YAl2N3 [Cmc21], (110) surface, 5.0 Å film
functional: GGA-PBEsol
surface formation energy: 1.67 J m-2

GeSb2Se4 [R3m], nanosheet, 1-layer-thick film
functional: DFT-LDA
remark: doubtful
electron affinity: 5.89 eV

β-AlLi(110), 4.5 Å thick layer
functional: r2SCAN meta-GGA
remark: doubtful: it includes the strain energy of another functional's geometry
surface formation energy: 0.75 J m-2

Ni3Hf [P63/mmc], Ta-for-Hf substitution, 1/6 substitution
functional: GGA-PBEsol
density of states within about 0.4 eV of the Fermi energy: 0.386 states/eV per atom

CuFe [P4/mmm]
functional: EAM (force field)
Voigt–Reuss–Hill shear modulus: 34.03 GPa
VRH-averaged elastic modulus E: 93.43 GPa
Poisson's ratio (Voigt–Reuss–Hill average): 0.373
aggregate compressional wave velocity VP: 4.504 km/s
polycrystalline shear wave velocity: 2.029 km/s
Debye temperature from elastic constants: 297.6 K

ZnCdBeSe3(11-20) [P3m1], 4.0 Å thick layer
functional: HSE06@PBE
computed Eg^dir: 3.438 eV

In4Li5(11-20) [P-3m1], 7.1 Å thick layer
functional: GGA-PBEsol
surface formation energy: 0.69 J m-2

A15 GaNb3, Sn-for-Ga substitution, 1/8 substitution
functional: GGA-PBE
density of states within about 0.4 eV of the Fermi energy: 1.260 states/eV per atom